Calculated properties

Task: estimate the RPBE on rescaled r2SCAN geometries result for a freestanding (10-10) thin film (t = 3.05 nm) of hexagonal ruthenium metal [No. 194] (26 atomic layers, both faces Ru-terminated and cut 0.78 Å above the next layer) (remark: functionals differ widely on its moments).
Answer: DOS at E_F 0.946 states/(eV atom)

Task: estimate the GGA-PBEsol result for P randomly substituted for Si in cubic cobalt monosilicide [No. 198] (6.2 per 100 lattice sites, or 12% of the Si sites).
Answer: DOS at E_F 0.30 states/(eV atom)